Computed values

compound & case & method & remark & Ta 4f7/2 binding energy shift relative to the substrate peak [eV] \\
\hline
distorted form of the adsorbate-free c-TaN(100) surface & surface Ta atom (bonded to 5 N, and to F of the adsorbate; 0.7 Å below the adsorbate-free surface's top heavy atom; one of 4 alike) beside reacted octafluorocyclobutane (split into C4F6 (on Ta) and 2 × F (on Ta)), coverage 0.65 per nm² & RPBE ΔSCF on r²SCAN+rVV10 geometries & its lab check passed, but had no case like this; the thin slab distorts; the surface is metastable, as it has a lower form; the slab is probably too thin, so it may be 0.4 eV off; other products may be lower & 0.02 \\